Simulation summary

Within r²SCAN, a (100) film of Mg3Si2 (about 8 Å thick, with In for the outermost Mg) is found to have a vacuum work function of 3.87 eV. Within DD-r²SCANH, a neutral copper-on-magnesium antisite defect (CuMg) in MgCuP [F-43m] (24-atom supercell) (remark: doubtful) is found to have a total magnetic moment per cell of 0.249 μB and a largest single-site spin moment (m_max) of 0.025 μB. Within GGA-PBEsol, Ga2Al2NP3 [Cm] is found to have a ΔE_f of -0.51 eV per atom. NiPtSi4 [P4/mmm] was studied in PBEsol+DMFT, where its largest screened d-shell local moment in the paramagnetic phase equals 0.040 μB, its maximum instantaneous local moment of a d shell equals 0.980 μB and its quasiparticle mass enhancement 1/Z equals 1.030.